Simulation summary

tetragonal Na<sub>2</sub>Ti<sub>2</sub>As<sub>2</sub>O in I4/mmm, No. 139
functional: r²SCAN
volume per atom: 18 Å³/atom